rhombohedral Ba9 O2 Pd6 in R3
functional: DFT-r2SCAN
mass per unit volume: 6.14 g/cm^3
energy above the convex hull of competing phases: 45 meV atom⁻¹
cohesive energy of the solid: 3.89 eV per atom
DOS at EF: 0.32 per eV per atom

tetragonal Ga3 Ge1 Na1(112) slab in P4/mmm
functional: DFT-r2SCAN
E_surf: 0.50 J/m2

tetragonal Ge2 Mo1 Nb2 in P4/mbm
functional: DFT-r2SCAN
mass per unit volume: 8.74 g/cm^3
energy above the convex hull of competing phases: 86 meV atom⁻¹
cohesive energy of the solid: 5.57 eV per atom
DOS at EF: 0.55 per eV per atom

Ti4CuAu3 in P4mm
functional: DFT-PBEsol
bulk modulus: 159 GPa

tetragonal Ag1 Mg2 Rh1 Sb2 in P4̄m2
functional: r2SCAN+rVV10
mass per unit volume: 6.59 g/cm^3
energy above the convex hull of competing phases: 37 meV atom⁻¹
cohesive energy of the solid: 3.45 eV per atom
DOS at EF: 0.38 per eV per atom

CrNb5AsTe7 in Pm
functional: DFT-r2SCAN
ΔEf: -0.54 eV per atom

AlPS4 in P-42c
functional: r2SCAN+rVV10
mass per unit volume: 2.14 g/cm^3
energy above the convex hull of competing phases: -17 meV atom⁻¹
cohesive energy of the solid: 3.95 eV per atom

orthorhombic Au2 Ca2 O7 in Imma
functional: DFT-r2SCAN
bulk modulus: 150 GPa

monoclinic N11 Tb6 Zr6 in C2/m, isolated O solute atom
functional: DFT-r2SCAN
N-site substitutional solution enthalpy of O: -6.82 eV
ΔH_sol(O on N site) at saturation: -0.02 eV
change in supercell volume on replacing one nitrogen atom with oxygen: -2.5 Å³

Li2PbTeO6 in R3, (11-20) surface
functional: r2SCAN+rVV10
semilocal ionisation potential IP = E_vac − EV: 8.30 eV
CBM depth below vacuum (semi-local functional): 6.64 eV

monoclinic Ca1 S6 Y2 Zr1 in C2/m
functional: DD-r2SCANH with spin-orbit coupling
calculated Eg: 3.02 eV

tetragonal La1 O4 Ta1 in I4₁/amd
functional: DFT-r2SCAN
mass per unit volume: 6.42 g/cm^3
energy above the convex hull of competing phases: 98 meV atom⁻¹
cohesive energy of the solid: 7.30 eV per atom